Calculated properties

Formula  Space group  Case  Functional  Remark  Result
Pca2_1 HfO2 (010) slab in vacuum (6 cation layers)  -  polar axis c, with 2 HF taken up on each face per 26 Å² cell  LDA on r2SCAN+rVV10 geometries  not checked against measurements  surface energy (mean of both faces, relative to the crystal and free HF at 0 K) -1.03 J/m²; energy relative to the bulk monoclinic (P21/c) phase and free HF at 0 K -232.3 meV per cation; energy of the crystal that it was cut from relative to the bulk monoclinic (P21/c) phase 48.6 meV per cation; energy change from the bare film (per HF taken up, negative if favorable) -2.593 eV
w-Al0.67Sc0.33N(0001) capacitor (Al(111) electrodes, shorted, V = 0)  -  8 cation planes thick, ordered alloy with zigzag chains of the rarer cation, fcc Al strained to fit the film, abrupt single-domain model, with 1 N removed and 1 O added for each outermost cation at its top interface, polarized toward the top interface  PBEsol on r2SCAN+rVV10 geometries  not checked against measurements; an electrode reconstructed; carriers spilled into the film in r2SCAN+rVV10, so barriers and fields reflect a pinned band edge, not the interface; an electrode reconstructed in the reference capacitor  shift of the top interface's electron barrier from the stoichiometric interface's -1.34 eV
second transition state in the aqueous cleavage of the Si-Br bond of Si(SiH3)3-Br (a cluster model of silicon after a halogen's etch) by water (helped by NH4⁺)  -  3 further explicit waters, etchant at 1 mol/L, associative path; at this point: Si-Br breaks and H transfer  B3LYP-D4/C-PCM  -  Si-Br distance (bond to the leaving group) 2.942 Å; magnitude of the imaginary frequency 187 cm-1
IrAl  Pm-3m  free-standing 0.57 nm diameter [111] nanowire, 10 atoms per repeat, as Al5Ir5, 300 K, current along the wire  PBEsol on rescaled r2SCAN geometries  not checked against measurements; gapped, so only thermal carriers conduct and the value is very unsure  ballistic conductance 0.888 G₀; ballistic conductance per cross-sectional area 0.266 ×10¹⁵ S/m²; ratio to the bulk's ballistic conductance per area 0.820; ratio to the bulk's conductivity (at the same constant relaxation time) 0.195
gas-phase reaction Hf(CH3)2Cp2 + SiH3NHSiH3 → Hf(N(SiH3)2)(CH3)2Cp + CpH  -  second reactant: a molecular model of an imide bridge; surface modeled: silicon nitride  ωB97M-V//ωB97X-D3(BJ)  not checked against measurements  activation enthalpy at 298 K (from separated reactants, singlet path) 126.4 kJ/mol
gas-phase dissociative electron attachment e⁻ + SnCl3(dmae) → SnCl2(dmae) + Cl⁻  -  dmae: 2-dimethylaminoethoxo  r2SCAN-D4//ωB97X-D3(BJ)  not checked against measurements  thermochemical threshold energy at 0 K -0.03 eV
NH2/NH-terminated amorphous Si3N4 (4.3 NH2/nm², 4.3 NH/nm²)  -  MoO2Cl2 adsorbed on a full inhibitor layer of CF3C2H4SH (bound by CF3C2H4SH + NH2* → C3H4SF3* + NH3; 3.4 per nm²), less one molecule per cell,, 1.16 nm² cell  transition-state theory on HSE06-D3(BJ)//r2SCAN+rVV10  not checked against measurements; one patch of a glass that a learned potential made; the reference layer relaxed to a lower form; the slab has a lower form; with estimated vibrations  Arrhenius activation energy of molecular desorption (400 °C) 0.92 eV; log10 of the rate constant of molecular desorption in s⁻¹ (250 °C) 9.3; log10 of the rate constant of molecular desorption in s⁻¹ (400 °C) 11.3; log10 of the rate constant of molecular desorption in s⁻¹ (550 °C) 12.5
splitting of chemisorbed Al(CH3)Cl into adsorbed Al(CH3) and a chlorine adatom on Al-terminated θ-CuAl2(001)  -  -  rev-vdW-DF2  -  Al-Cl distance in the transition state (breaking bond) 3.12 Å; magnitude of the transition state's imaginary frequency (rigid slab) 62 cm-1; zero-point correction to the forward barrier -0.02 eV
(101) surface of α-cristobalite SiO2 with a single-silanol density of 4.9 nm⁻²  -  Hf atom (in Br3Hf; bonded to 3 Br, and to 2 O of the surface) of the adsorbed product of the step O-H* + HfBr4 → O-HfBr3* + HBr, coverage 0.61 per nm²  PBEsol ΔSCF on r2SCAN+rVV10 geometries  its lab check passed, but had no case like this; its calibration, in a metal, may not carry over; the product may have lower forms; less sure for a transition metal in a compound  core-level Hf 4f7/2 binding energy (from the vacuum level of the adsorbate-free surface, calibrated to one measured line) 22.68 eV
TiN(111) with θ(O) = 1 at the next N sites and θ(H) = 1/3 on top of the O  -  reaction O-H* + HfCpCl3 → O-Hf(C5H5)Cl2* + HCl (HfCpCl3 = trichloro(cyclopentadienyl)hafnium), 0.93 nm² cell  rev-vdW-DF2//r2SCAN+rVV10  r2SCAN+rVV10 missed its lab check on barriers; a lower path may exist; other bonds change too  activation barrier (from the adsorbed state) 0.87 eV; transition-state energy (relative to the separated reactants) 0.06 eV
gaseous Sn(OH)4  -  name: tetrahydroxotin  binary-encounter-Bethe (BEB) theory on Hartree-Fock orbitals with an ωB97M-V threshold  not checked against measurements  electron-impact ionization rate coefficient (Maxwellian electrons, kT = 2 eV) 6.5e-17 m³/s; electron-impact ionization rate coefficient (Maxwellian electrons, kT = 3 eV) 8.2e-16 m³/s; electron-impact ionization rate coefficient (Maxwellian electrons, kT = 5 eV) 7.5e-15 m³/s; electron-impact ionization rate coefficient (Maxwellian electrons, kT = 10 eV) 5.1e-14 m³/s
clean Ru(0001) vs. amorphous HfO2 with 6.7 OH/nm²  -  initial uptake of tetrakis(tert-butoxo)hafnium after the inhibitor butanal (100 Pa; a full layer wherever it stays), precursor at 10 Pa  transition-state theory on rev-vdW-DF2//r2SCAN+rVV10 (no better than guessing on published processes)  this method missed its lab check on sticking probabilities; first steps on ideal surfaces, not a film's selectivity; one patch of a glass that a learned potential made; this approach missed its lab check on selectivity; uptake on HfO2 is rough; uptake on Ru(0001) may be too high  log10 of the uptake rate on Ru(0001) over that on HfO2 (150 °C) -19.5; log10 of the uptake rate on Ru(0001) over that on HfO2 (250 °C) -17.6; log10 of the uptake rate on Ru(0001) over that on HfO2 (350 °C) -16.0